DFT results

- zinc-blende carborundum, aluminum dopant on a carbon site, charge +1, 2 unpaired electrons, no free-carrier scattering: r2SCAN + T-matrix and Boltzmann transport (remark: this method missed its lab check on dopants that give free carriers; the defect's scattering is probably a little low; leaves out scattering by the defect's spin or reorientation; may not be converged in the phonon mesh; rough, as it's largely extrapolated to long waves; rough, as its electronic state depends on the k-points) κ<sub>ph</sub> (T = 300 K, n<sub>def</sub> = 1 × 10²¹ cm⁻³) 71.5 W m⁻¹ K⁻¹
- zinc-blende boron nitride, fluorine dopant on a nitrogen site, neutral: PBEsol (partly with r2SCAN force constants) + T-matrix and Boltzmann transport (remark: the same calculation in r2SCAN missed its lab check; from a small supercell, whose images affect the defect strongly; rough, as a distortion around the defect is nearly unstable) lattice thermal conductivity at 300 K for a defect concentration of 1 × 10¹⁷ cm⁻³ 865 W m⁻¹ K⁻¹, lattice thermal conductivity at 300 K for a defect concentration of 1 × 10¹⁸ cm⁻³ 842 W m⁻¹ K⁻¹, phononic thermal conductivity at 300 K with 1 × 10¹⁹ defects per cubic centimetre 727 W m⁻¹ K⁻¹, k<sub>ph</sub> (300 K, defect conc. 1e20 cm⁻³) 388 W m⁻¹ K⁻¹, κ<sub>ph</sub> (T = 300 K, n<sub>def</sub> = 1 × 10²¹ cm⁻³) 120 W m⁻¹ K⁻¹